Simulation summary

Calculations on K4InBr5 in I4/m with DFT (r2SCAN) yield a calculated lowest direct band-gap energy E_dir of 3.311 eV.